formula & symmetry & case & theory & remark & result \\
\hline
Mo(110), with half a layer of O in threefold hollows (2×1) & - & C atom (bonded to 3 H and C) of intact adsorbed MeCHO, coverage 0.89 per nm² & r2SCAN ΔSCF on r2SCAN+rVV10 geometries & not checked against measurements & core-level C 1s binding-energy shift (relative to C bonded to 3 H and C in gaseous MeCHO, after adding the adsorbate-free surface's work function) -2.20 eV; initial-state part of the C 1s shift (relative to C bonded to 3 H and C in gaseous MeCHO, after adding the adsorbate-free surface's work function) 0.15 eV; final-state (screening) part of the C 1s shift (relative to C bonded to 3 H and C in gaseous MeCHO, after adding the adsorbate-free surface's work function) -2.35 eV \\
aqueous Ge(OH)3-OGe(OH)3 + HF + H3O⁺ reaction (Ge–O cleavage, GeO2 cluster model) & - & explicit solvation by 3 extra waters, 1 molar etchant in preassociated form, associative channel & ωB97M-V/SMD//B3LYP-D4 & this method missed its lab check; the change with temperature is unreliable & Gibbs energy barrier at 80 °C (largest rise from the reactants or any minimum reached first) 46.2 kJ/mol; log10 of the Eyring rate per bond in s⁻¹ (80 °C, 1 mol/L of preassociated etchant) 6.0 \\
hexagonal Hf & #194 & point defect N_i, NH3 and H2 partial pressures of 1 bar each, compound formation neglected & PBEsol on rescaled r2SCAN geometries & the same calculation in r2SCAN missed its lab check on heats of solution; beyond the dilute limit, so only a formal value & log10 of the solubility in N atoms per host atom (100 °C) 44.8; log10 of the solubility in N atoms per host atom (400 °C) 25.4; log10 of the solubility in N atoms per host atom (800 °C) 16.6 \\
Cl occupying the oxygen site in amorphous 4:1:1 In-Ga-Zn oxide & - & charge -1, as a chloride ion, with two electrons trapped near it, with Cl bonded to In at 2.59 Å, Zn at 2.59 Å, In at 2.67 Å, In at 2.84 Å & r2SCAN & a learned potential made the glass; in a larger cell the conduction band may take its electrons & highest harmonic wavenumber of the defect's atoms, with the host held 230 cm-1; Bader charge of that Cl -0.66 e \\